GGA-PBEsol predicts that Fe2Pt2NiPd (space group P1) (remark: doubtful: it includes the strain energy of another functional's geometry) has a ΔH<sub>mix</sub> relative to FePtNi (Cm) and FePtPd (Cm) of 11.77 meV/atom.